When the B_Si defect in quartz (SiO₂) (P3₂21) is calculated with HSE06 hybrid DFT, the B displacement from the ideal lattice site, charge state 0 is 0.62 angstrom. We ran HSE06 hybrid DFT on the B_Si defect in 4H-SiC (lattice site of multiplicity 2 and Wyckoff letter b, bonded to 4 C, bond lengths averaging 1.89 Å) and found that its B displacement from the ideal lattice site, charge state 0 is 0.30 angstrom.